First-principles data

We ran DFT-HSE06 on NbS (P-6m2) and found that its density of states within about 0.2 eV of the Fermi energy is 0.485 states/eV per atom and its avg. Fermi velocity v$_{F}$ is 7.429 10⁵ m/s.
We ran optB88-vdW on HfNbSe$_{2}$Te$_{2}$ (P$\bar{3}$m1, no. 164) and found that its density of states within about 0.2 eV of the Fermi energy is 0.498 states/eV per atom.